At the r2SCAN meta-GGA level, manganese diffusing interstitially in rutile GeO2 [P4_2/mnm, tetragonal] (path: the lowest for long-range travel along one line, charge +3) (remark: the supercell may bias an open shell's anisotropy; not checked against measurements) shows a diffusion barrier at -1.5% volume change under isotropic (hydrostatic) strain of 0.685 eV, a diffusion barrier at +1.5% volume change under isotropic (hydrostatic) strain of 0.629 eV, a migration barrier E_m (ε_biaxial = -2%, (001) plane) of 0.789 eV, a migration barrier E_m (ε_biaxial = +2%, (001) plane) of 0.549 eV, an activation energy for migration in the most favorable orientation, uniaxially stressed along [100] to -1% strain of 0.751 eV and an activation energy for migration in the most favorable orientation, uniaxially stressed along [100] to +1% strain of 0.715 eV.